First-principles data

HSE06 on r²SCAN geometries predicts that an O atom (bonded to 1 In, 1 Ga and 2 Zn; 3.53 Å from the defect) at interstitial H (charge +1; as a hydroxyl; nearest metals In at 2.4 Å, In at 2.6 Å, Zn at 2.8 Å, Zn at 2.8 Å and Ga at 2.8 Å) in a-InGaZnO4 (cooling rate 270 K/ps) (remark: such values missed their lab check; a learned potential made the glass) has a nuclear quadrupole coupling constant C_Q of ¹⁷O of -2.62 MHz.